Simulation summary

According to r²SCAN, tetragonal Zn2TeS(110) (space group I-42d) has a surface energy γ of 0.38 J m⁻².
At the r²SCAN level, Zr2Ta3Ge4 (space group P21/c) shows a rigidity modulus of 101 GPa and a Young's modulus of elasticity of 253 GPa.